First-principles data

| crystal | case | theory | remark | result |
|---|---|---|---|---|
| Si dangling bond back-bonded to three Si atoms near the SiO2/Si(001) interface | 0.7 Å into the Si from interface 2, total charge 0, reaction: Si-H → bare Si + H in a nearby bond | HSE | one path at one site in one model; the products have a lower arrangement; this method missed its lab check | reverse energy barrier 0.31 eV; reaction energy ΔEr (EFS − EIS) 2.01 eV |
| a regular Al-O bond near the interface of Al2O3 on Si(001) | 1.8 Å into the amorphous Al2O3 from interface 1, the upper (001) face of Si against Al2O3, total charge 0, reaction: Al-O + H2O → Al-OH + H-O | r²SCAN+rVV10 | one path at one site in one model; an end point may not be fully relaxed; more than one step, with one saddle converged; not checked against measurements | reverse energy barrier 0.91 eV |
| a Ga dangling bond (backed by three N) near the interface of SiO2 on GaN(1-100) | 0.7 Å into the GaN from interface 2, total charge 0, reaction: Ga• + H2O → Ga-OH + H | HISS | one path at one site in one model; the end was held apart, and is no minimum; a doubtful saddle; no saddle lies above both ends; not checked against measurements | reverse energy barrier 0.00 eV |
| OH-covered a-Ta2O5 with 4.7 OH nm⁻² | reaction O-Zr(NMe2)3* + H2O → O-Zr(NMe2)2(OH)* + HNMe2 (co-reactant's ligand exchange; following O-H* + Zr(NMe2)4 → O-Zr(NMe2)3* + HNMe2; the grafted Zr is bonded to two O and one OH of the surface), 1.27 nm² cell | RPBE//r²SCAN+rVV10 | r2SCAN+rVV10 missed its lab check on barriers; a higher saddle may lie on the way; one patch of a glass that a learned potential made; other bonds change too; the reference surface relaxed to a lower form; the starting fragment isn't quite the equation's | reverse barrier from the adsorbed products 1.51 eV; overall energy barrier including desorption (largest rise from any state to a later one) 0.95 eV |
| α-cristobalite SiO2(101) with 4.9 F per nm² | etch step (*O)2SiF2 + H(g) → (*O)SiHF2 + *O• (H• breaking the Si-O back bond, from the Si side; once the site has reacted with 1 HF), 1.63 nm² cell | HSE06-D3(BJ)//r²SCAN+rVV10 with a CCSD(T) cluster correction | this method missed its lab check on barriers; semilocal DFT tends to lower or remove radicals' barriers | reverse activation barrier, Ea,rev 0.99 eV |
| a-Si2N2O (1.7 NH2 nm⁻², 3.4 OH nm⁻², 3.4 NH nm⁻²) | etch step (*NH)2(*O)Si(OH) + HF(g) + HF(g) → (*NH)2(*O)SiF + HF(g) + H2O(g) (HF replacing OH, with a second HF as the proton's relay), at the Si that starts bonded to O at 1.62, O at 1.66, N at 1.70 and N at 1.73 Å, whose 1.62 Å bond breaks, 1.18 nm² cell | rev-vdW-DF2//r²SCAN+rVV10 | r2SCAN+rVV10 missed its lab check on barriers; a higher saddle may lie on the way; its edge-sharing tetrahedra may be unusually reactive; one patch of a glass that a learned potential made; one site of one small amorphous model; the saddle covers only a later part of the step; the saddle covers only part of the step; the surface is metastable, as it has a lower form | reverse barrier from the adsorbed products 0.89 eV |
| Si(100)-(2×1) fully covered by NH2–Si–Si–H dimers, all oriented the same way within the row | etch step (*Si)2(*SiH)Si(NH2) + HF(g) + HF(g) → (*Si)2(*SiH)SiF + HF(g) + NH3(g) (HF replacing NH2, with a second HF as the proton's relay), 1.18 nm² cell | r²SCAN+rVV10 | this method missed its lab check on barriers; a higher saddle may lie on the way; the saddle covers only a later part of the step; the saddle covers only part of the step | reverse barrier from the adsorbed products 0.26 eV |
| O vacancy in the interfacial region of orthorhombic HfO2(100) on amorphous Al2O3 | 0.7 Å into the amorphous Al2O3 from interface 1, total charge +1, reaction: H in the O vacancy → the vacancy + H on a nearby anion | r²SCAN | one path at one site in one model; an end point may not be fully relaxed; the path dips below its end; the products have a lower arrangement; not checked against measurements | reverse energy barrier 0.04 eV; reaction energy ΔEr (EFS − EIS) 3.63 eV |
| germanium dangling bond with two Ge neighbors and one O neighbor, near the interface between Ge(001) and Al2O3 | 0.3 Å into the Ge from interface 2, the lower (001) face of Ge against Al2O3, total charge 0, reaction: Ge-H + HF → Ge-F + H2 | HSE | one path at one site in one model; the products have a lower arrangement; not checked against measurements | reverse energy barrier 0.65 eV |
| clean (110) surface of W | reaction CoCp2 → Co(C5H5)* + C5H5* (dissociative adsorption), 1.13 nm² cell | RPBE//r²SCAN+rVV10 | r2SCAN+rVV10 missed its lab check on barriers; a higher saddle may lie on the way; the saddle covers only a later part of the step; the saddle covers only part of the step | barrier for the reverse reaction 2.38 eV |
| bare InAs(110) | etch step *AsH + HF(g) → F (on 1 In) + *AsH-H (HF splitting its H-F bond; once the site has reacted with 1 HF), 1.57 nm² cell | rev-vdW-DF2//r²SCAN+rVV10 | not checked against measurements; a higher saddle may lie on the way; the product is barely a minimum; the saddle covers only a later part of the step; the saddle covers only part of the step | reverse activation barrier 0.03 eV |
| SiO2 on strained Si0.75Ge0.25(001), lattice-matched in-plane to Si | Si dangling bond (backed by two Si and one Ge, a centre of the Pb family) near the interface, 0.9 Å into the Si0.75Ge0.25 from interface 1, total charge 0, reaction: Si-H + H2S → Si-SH + H2 | HSE | one path at one site in one model; the products have a lower arrangement; not checked against measurements | reverse energy barrier 1.16 eV |
| 4H-SiC(0001), with one OH on each top Si atom | reaction O-H* + SiH3(NiPr2) → O-SiH3* + HNiPr2 (first ligand exchange), 0.98 nm² cell | ωB97M-V//r²SCAN+rVV10 | r2SCAN+rVV10 missed its lab check on barriers; a higher saddle may lie on the way; a lower path may exist; on the hexagonally stacked one of this polytype's two terraces; the by-product is still bonded | reverse barrier from the adsorbed products 0.48 eV |
| SiO2 on Si0.5Ge0.5(001) strained to Si | Si dangling bond (backed by two Si and one Ge, a centre of the Pb family) near the interface, 0.9 Å into the Si0.5Ge0.5 from interface 1, total charge 0, reaction: Si-H + HF → Si-F + H2 | r²SCAN | one path at one site in one model; the products have a lower arrangement; not checked against measurements | reverse energy barrier 1.98 eV; reaction energy ΔEr (EFS − EIS) -0.46 eV |
| trivalent carbon defect bonded to three silicon atoms near the interface of SiO2 on the polar faces of 4H-SiC | 0.8 Å into the 4H-SiC from interface 2, the C face, (000-1), of 4H-SiC against SiO2, total charge 0, reaction: C• + H2S → C-SH + H | RPBE | one path at one site in one model; the bonds that change differ from those named; the end is hardly a minimum; not checked against measurements | reverse energy barrier 0.00 eV; reaction energy ΔEr (EFS − EIS) 2.28 eV |
| hydroxylated α-Al2O3(0001), with 5.1 terminal OH and 5.1 bridging OH per nm² | etch step *Al + *OH + HBr(g) → *Al-Br + H2O(g) (HBr turning OH into H2O), 1.37 nm² cell | r²SCAN+rVV10 | not checked against measurements; a barrierless path may exist; a higher saddle may lie on the way; other bonds change too; the saddle covers only a later part of the step; the saddle covers only part of the step | reverse barrier from the adsorbed products 0.14 eV |
| a Ga dangling bond (backed by three As) near the interface of Al2O3 on In0.5Ga0.5As(110) | 1.2 Å into the In0.5Ga0.5As from interface 1, the upper (110) face of In0.5Ga0.5As against Al2O3, total charge -1, reaction: Ga-H + H in a bond of the channel → bare Ga + H2 | HSE | one path at one site in one model; the atom ends bonded to another, not bare; the bonds that change differ from those named; not checked against measurements | reverse energy barrier 1.02 eV; reaction energy ΔEr (EFS − EIS) -0.11 eV |
| hydroxylated rutile SnO2(110) at terminal and bridging OH coverages of 4.7 and 4.7 per nm² | reaction O-H* + SiH3(NiPr2) → O-SiH3* + HNiPr2 (first ligand exchange), 1.29 nm² cell | RPBE//r²SCAN+rVV10 | r2SCAN+rVV10 missed its lab check on barriers; a higher saddle may lie on the way; a lower path may exist; other bonds change too; sensitive to the slab's thickness; the by-product is still bonded | back-reaction barrier (largest minimum-to-saddle climb) -0.02 eV |
| bare wz-ZnO(10-10) | ligand transfer O* + BF3 → O-BF2* + F*, which hands F to a top Zn atom (originally bonded to 3 O), 1.34 nm² cell | HSE06-D3(BJ)//r²SCAN+rVV10 | not checked against measurements; a higher saddle may lie on the way; the saddle covers only part of the step | reverse activation barrier, Ea,rev 0.09 eV |
| hydroxylated anatase TiO2(001), with 4.7 terminal OH per nm² | reaction O-H* + (O)2Ti(NMe2)2* → (O)3Ti(NMe2)* + HNMe2 (later ligand exchange; following O-H* + Ti(NMe2)4 → O-Ti(NMe2)3* + HNMe2 and then O-H* + O-Ti(NMe2)3* → (O)2Ti(NMe2)2* + HNMe2; the grafted Ti is bonded to two O of the surface), 1.28 nm² cell | r²SCAN+rVV10 | this method missed its lab check on barriers; a lower path may exist; other bonds change too; the proton has already passed before the step; the starting fragment isn't quite the equation's | reverse barrier from the adsorbed products 1.42 eV; overall energy barrier including desorption (largest rise from any state to a later one) 1.50 eV |
| GaN(0001), with three F for every four top Ga atoms | etch step *GaF2 + HF(g) → *GaF2-F + H (on 1 N) (HF splitting its H-F bond), 1.05 nm² cell | rev-vdW-DF2//r²SCAN+rVV10 | not checked against measurements; other bonds change too; the polar slab has an unscreened field; the product isn't quite the equation's | reverse activation barrier, Ea,rev 0.57 eV |
| otherwise unpassivated In0.25Ga0.75N(10-10) surface | reaction NH3(g) + CH3* → NH2* + CH4(g) (exchange with a surface group; the molecule's H atom bonds to the surface group's C atom, and the rest of the molecule stays on the surface) at a surface Ga atom, a neighbouring N bears H, 1.39 nm² cell | rev-vdW-DF2//r²SCAN+rVV10 | not checked against measurements; a higher saddle may lie on the way; one random arrangement of the alloy; the barrier may be largely the molecule's release from another site; the saddle covers only a later part of the step; the saddle covers only part of the step | reverse barrier from the adsorbed products 0.61 eV |
| silicon dangling bond with two Si neighbors and one O neighbor, near the interface between Si(001) and HfO2 | 0.4 Å into the Si from interface 1, the upper (001) face of Si against HfO2, total charge 0, reaction: Si-H → bare Si + H in a nearby bond | HISS | one path at one site in one model; the products have a lower arrangement; the same calculation in HSE06 missed its lab check | reverse energy barrier 0.22 eV; reaction energy ΔEr (EFS − EIS) 2.84 eV |
| O vacancy in the interfacial region of orthorhombic HfO2(100) on amorphous SiO2 | 1.9 Å into the amorphous SiO2 from interface 1, total charge 0, reaction: Si-Si + H2 → Si-H + H-Si | r²SCAN | one path at one site in one model; may include a change elsewhere in the stack; the products have a lower arrangement; not checked against measurements | reverse energy barrier 1.97 eV; reaction energy ΔEr (EFS − EIS) 0.42 eV |